We ran r²SCAN shifted to the HSE06 gap on Ag2Cr2O7 in No. 12 and found that its n (E ∥ a, λ = 589 nm) is 2.84, its index of refraction along b at a wavelength of 589 nm is 3.78 and its index of refraction at 589 nm for light polarized perpendicular to the ab-plane is 3.85. We ran r²SCAN+rVV10 shifted to the HSE06 gap on BaLaGaSe4 in No. 11 and found that its index of refraction at 589 nm for light polarized 49° from the c-axis is 2.65, its index of refraction along b at a wavelength of 589 nm is 2.69 and its index of refraction at 31° to the a-axis for a wavelength of 589 nm is 2.71. When C2H12F6N2Si in No. 58 is calculated with r²SCAN+rVV10 shifted to the HSE06 gap, the n (E ∥ a, λ = 589 nm) is 1.40, the index of refraction along b at a wavelength of 589 nm is 1.41 and the refractive index nc at 589 nm is 1.40. We ran r²SCAN shifted to the HSE06 gap on Li3Er2ScSe6 in C2/m and found that its index of refraction at 589 nm for light polarized perpendicular to the ab-plane is 2.57, its index of refraction along b at a wavelength of 589 nm is 2.76 and its n (E ∥ a, λ = 589 nm) is 2.76. We ran r²SCAN shifted to the HSE06 gap on Rb2Mg3HgF12 in No. 166 and found that its refractive index at 589 nm (E ⊥ c) is 2.30 and its refractive index nc at 589 nm is 2.50. We ran r²SCAN shifted to the HSE06 gap on Zn2PdF8 in No. 12 and found that its index of refraction at 589 nm for light polarized 7° from the c-axis is 1.75, its refractive index (589 nm, nearly ⊥ bc plane) is 1.90 and its index of refraction along b at a wavelength of 589 nm is 1.92. We ran r²SCAN+rVV10 shifted to the HSE06 gap on C4H10K2O12P4Zn2 in No. 2 and found that its index of refraction at 17° to the b-axis for a wavelength of 589 nm is 1.61, its index of refraction at 38° to the a-axis for a wavelength of 589 nm is 1.61 and its index of refraction at 589 nm for light polarized 45° from the c-axis is 1.64. When LaMnSbO in No. 129 is calculated with r²SCAN shifted to the HSE06 gap, the refractive index at 589 nm (E ⊥ c) is 3.62 and the refractive index nc at 589 nm is 3.58. When YScOSe2 in P4/nmm is calculated with r²SCAN shifted to the HSE06 gap, the refractive index at 589 nm (E ⊥ c) is 2.85 and the refractive index nc at 589 nm is 3.11. We ran r²SCAN shifted to the HSE06 gap on Na3NpO4 in No. 69 and found that its n (E ∥ a, λ = 589 nm) is 1.78, its index of refraction along b at a wavelength of 589 nm is 1.93 and its refractive index nc at 589 nm is 1.94. We ran r²SCAN shifted to the HSE06 gap on Ca3TeO6 in No. 148 and found that its refractive index at 589 nm (E ⊥ c) is 1.83 and its refractive index nc at 589 nm is 1.82. When LiCO2Br in Pmmn is calculated with r²SCAN+rVV10 shifted to the HSE06 gap, the n (E ∥ a, λ = 589 nm) is 1.82, the index of refraction along b at a wavelength of 589 nm is 1.58 and the refractive index nc at 589 nm is 1.58.